Computed values

r2SCAN+rVV10 predicts that the reaction SiH3Cl(g) → SiH2Cl* + H* (dissociative adsorption) at neighbouring atoms of two dimers in one row (bare Si and bare Si) on otherwise H-covered Si(001)-2×1 (2.36 nm² cell) has a Si–Si distance for the bond formed in the reaction, in the product of 2.33 Å and a new H-Si bond length in the product of 1.49 Å.